Calculated properties

gaseous P(NMe2)3, name: tris(dimethylamino)phosphine by G0W0@ωB97X-D3(BJ)//ωB97X-D3(BJ) (remark: not checked against measurements) -> binding energy of occupied level 18 (counted from the highest, with levels of like energy grouped) 20.3 eV, binding energy of occupied level 19 (counted from the highest, with levels of like energy grouped) 22.0 eV, binding energy of occupied level 20 (counted from the highest, with levels of like energy grouped) 22.8 eV, binding energy of occupied level 21 (counted from the highest, with levels of like energy grouped) 27.5 eV, binding energy of occupied level 22 (counted from the highest, with levels of like energy grouped) 28.5 eV